{"compound": "Heusler Ni2MnSn", "system": "substitutional magnesium on the manganese site, 25% Mg doping", "method": "DFT-PBEsol", "D(E) averaged from about 0.4 eV below to about 0.4 eV above E_F [states/eV per atom]": 0.585, "degree of spin polarisation around E_F [%]": -17.26, "net spin magnetization integrated over the cell [μB]": 11.66, "maximum local spin moment [μB]": 3.386}
{"compound": "KI", "system": "(001) film, about 11 Å thick", "method": "HSE06@PBE", "E_vac − E_CBM [eV]": 1.6}
{"compound": "PbSi2Ge3", "space_group": "No. 44", "system": "(0 1 0) slab, thickness t = 18.4 Å", "method": "DFT-PBE", "D(E) averaged from about 0.2 eV below to about 0.2 eV above E_F [states/eV per atom]": 0.164}
{"compound": "CdSe", "system": "(10-10) film, about 11 Å thick, with Te for the outermost Se", "method": "WC", "E_vac − E_CBM [eV]": 4.2}
{"compound": "WS3", "space_group": "P4/ncc", "system": "sheet, 3 layers", "method": "rev-vdW-DF2", "E_vac − E_CBM [eV]": 5.0}
{"compound": "Nb2AlN3", "space_group": "No. 12", "system": "(1 0 0) slab, thickness t = 9.3 Å", "method": "PET-OMat-S (machine-learned potential)", "surface energy σ [J m⁻²]": 2.4}
{"compound": "In3Al2As2Sb3", "space_group": "No. 8", "system": "neutral vacant arsenic site (next to 1 Al and 3 In), supercell of 30 atoms", "method": "DFT-PBE", "theoretical HOMO-LUMO energy gap ΔE_HL [eV]": 0.000}
{"compound": "PtNi2", "space_group": "No. 139", "system": "(1 1 0) slab, thickness t = 3.7 Å", "method": "DFT-PBEsol", "surface energy σ [J m⁻²]": 2.4}
{"compound": "Al3BN4", "system": "2D sheet", "method": "DFT (LDA)", "ionisation energy [eV]": 5.6}
{"compound": "Bi2OS2", "system": "substitutional silicon on the bismuth site (4-fold site) in a sheet, 1 out of 8", "method": "HSE03", "remark": "doubtful", "workfunction [eV]": 3.5}
{"compound": "SnSi2Ge3", "space_group": "No. 119", "method": "DFT-PBEsol", "bulk elastic modulus [GPa]": 71}
{"compound": "SnSi4C5", "space_group": "No. 119", "method": "DFT-PBE", "average volume per atom [A^3/atom]": 12}
{"compound": "Si3Ge3N8", "space_group": "No. 166", "method": "DFT-PBE", "directionally averaged hole effective mass (harmonic mean) [mₑ]": 0.834, "mixing energy relative to Si3N4 and Ge3N4 in the Fd-3m structure [meV/atom]": -22.59}
{"compound": "Ti2AuCu", "space_group": "P4mm", "method": "PET-OMAD-S (machine-learned potential)", "min. optical phonon freq. at Γ (imag. as negative) [cm⁻¹]": 133.7}
{"compound": "Ba3SrAl2Nb2O12", "space_group": "I4mm", "method": "DFT-PBEsol", "remark": "doubtful", "CBM effective mass [mₑ]": 0.41}
{"compound": "PdTe2 (palladium ditelluride)", "space_group": "No. 205", "system": "(0 0 1) slab, thickness t = 6.6 Å", "method": "DFT-PBEsol", "E_vac − E_CBM [eV]": 4.7}